amorphous HfO₂ with 6.7 OH/nm², reaction Hf(NEtMe)4 → HfC12H32N4(H)* (in which the surface's O-H bond parts, with what it took from the surface in brackets; Hf(NEtMe)4 = tetrakis(ethylmethylamido)hafnium) at a full inhibitor layer of trimethoxy(propyl)silane (bound by Si(nPr)(OMe)3 + H* → SiC5H13O2* + CH4O; 2.5 per nm²), supercell area 1.19 nm², p_gas = 10 Pa by transition-state theory on r²SCAN+rVV10 (remark: not checked against measurements; an unconfirmed saddle; one patch of a glass that a learned potential made; other bonds change too; with estimated vibrations) -> lg(k_rev/s⁻¹), T = 250 °C 2.4
clean W(110), reaction [C4H9S]* + Ta(NMe2)5 → NMe2* + [C4H9S]Ta(NMe2)4 (Ta(NMe2)5 = pentakis(dimethylamido)tantalum) at a full inhibitor layer of butanethiol (bound by BuSH → C4H9S* + ½ H2; 6.1 per nm²), less one molecule per cell,, supercell area 1.48 nm², p_gas = 10 Pa by transition-state theory on r²SCAN+rVV10 (remark: not checked against measurements; an inhibitor lifts off the surface, over an unknown barrier; from a constrained structure, not a true saddle; the reference layer relaxed to a lower form; with estimated vibrations) -> log10 of the pre-exponential factor for the reaction from the adsorbed state in s⁻¹ at 250 °C 9.6, log10(k/s⁻¹) from the adsorbed state at 250 °C -71.8
bare TiN(100), reaction [C2H5S2]* + MoCl5 → Cl* + [C2H5S2]MoCl4* at a full inhibitor layer of 1,2-ethanedithiol (bound by ethanedithiol → C2H5S2* + ½ H2; 3.4 per nm²), less one molecule per cell,, 1.78 nm² cell, gas at 10 Pa by transition-state theory on rev-vdW-DF2//r²SCAN+rVV10 (remark: not checked against measurements; from a constrained structure, not a true saddle; no saddle was found; the reference layer relaxed to a lower form; with estimated vibrations) -> log10(r_fwd / s⁻¹) per site at 400 °C, reverse reaction neglected 4.1
amorphous SiO₂ with 4.1 OH/nm², tris(methylcyclopentadienyl)yttrium adsorbed on a full inhibitor layer of (dimethylamino)trimethylsilane (bound by SiMe3(NMe2) + H* → SiC3H9* + C2H7N; 2.8 per nm²), 1.45 nm² surface unit cell by transition-state theory on optB88-vdW//r²SCAN+rVV10 (remark: not checked against measurements; one patch of a glass that a learned potential made; the slab has a lower form; with estimated vibrations) -> Arrhenius activation energy for molecular desorption (250 °C) 0.93 eV, log10 of the rate coefficient for molecular desorption in s⁻¹ at 150 °C 7.1, log10 of the rate coefficient for molecular desorption in s⁻¹ at 250 °C 9.3, log10 of the rate coefficient for molecular desorption in s⁻¹ at 350 °C 10.7
bare Ru(0001), HfCl4 adsorbed on a full inhibitor layer of butyl(dimethylamino)dimethylsilane (bound by SiMe2(nBu)(NMe2) → SiC8H20N* + ½ H2; 1.9 per nm²), less one molecule per cell,, 1.57 nm² cell, gas at 10 Pa by transition-state theory on r²SCAN+rVV10 (remark: not checked against measurements; with estimated vibrations) -> log10(θ) at adsorption-desorption equilibrium for the intact molecule, 250 °C, reactions ignored 0.0
clean Cu(111), (2,4-dimethylpentadienyl)(ethylcyclopentadienyl)ruthenium adsorbed on a full inhibitor layer of 3-hexyne (bound by hexyne → C6H9* + ½ H2; 2.7 per nm²), less one molecule per cell,, 1.48 nm² surface unit cell by r²SCAN+rVV10 -> shortest adsorbate–surface H–Cu distance (H of the adsorbate, Cu of the surface) 2.55 Å, z-position of the precursor Ru relative to the top heavy atom of the undisturbed layer 1.8 Å, net Bader charge on the adsorbed molecule -0.02 e
a-Si₃N₄ with an areal density of 4.3 per nm² for NH₂ and 4.3 per nm² for NH, reaction N-H* + Ru(EtCp)(NC4H4) → N-Ru(NC4H4)* + EtCpH (Ru(EtCp)(NC4H4) = (ethylcyclopentadienyl)(pyrrolyl)ruthenium), supercell area 1.16 nm², p_gas = 10 Pa by transition-state theory on HSE06-D3(BJ)//r²SCAN+rVV10 (remark: r2SCAN+rVV10 missed its lab check on sticking probabilities; its edge-sharing tetrahedra may be unusually reactive; one patch of a glass that a learned potential made; the slab has a lower form) -> log10(k/s⁻¹) from the adsorbed state at 250 °C -7.0